| Crystal | Space group | Theory | Result |
|---|---|---|---|
| TmNiB4 | Pbam | r2SCAN | ε_2^inter(0.5 eV) 51; ε_2^inter(0.75 eV) 41; ε_2^inter(1 eV) 24; ε_2^inter(1.25 eV) 17; ε_2^inter(1.5 eV) 13; ε_2^inter(2 eV) 12 |
| monoclinic Cu₂Au₇Al₂ | C2/m, No. 12 | r2SCAN | ε_2^inter(0.5 eV) 99; ε_2^inter(0.75 eV) 58; ε_2^inter(1 eV) 37; ε_2^inter(1.25 eV) 24; ε_2^inter(1.5 eV) 17; ε_2^inter(2 eV) 8.7 |
| Mg3Pt2Au | P4/mmm | r2SCAN | ε_2^inter(3 eV) 7.4; ε_2^inter(5 eV) 3.9 |
| tetragonal Zr₂Pd₉Te | P4/mmm, No. 123 | r2SCAN | ε_2^inter(3 eV) 16; ε_2^inter(5 eV) 8.9 |
| orthorhombic YIrSi₂ | Immm, No. 71 | r2SCAN | ε_2^inter(0.5 eV) 38; ε_2^inter(0.75 eV) 26; ε_2^inter(1 eV) 22; ε_2^inter(1.25 eV) 20; ε_2^inter(1.5 eV) 17; ε_2^inter(2 eV) 14 |
| monoclinic Sr₃Ca₂Pt₂ | C2/m, No. 12 | r2SCAN | ε_2^inter(3 eV) 4.3; ε_2^inter(5 eV) 4.0 |
| tetragonal Ni₉IrZn₂ | P4/mmm, No. 123 | r2SCAN | ε_2^inter(0.5 eV) 71; ε_2^inter(0.75 eV) 74; ε_2^inter(1 eV) 71; ε_2^inter(1.25 eV) 48; ε_2^inter(1.5 eV) 35; ε_2^inter(2 eV) 24 |
| orthorhombic Co₂Pt | Immm, No. 71 | r2SCAN | ε_2^inter(3 eV) 15; ε_2^inter(5 eV) 5.9 |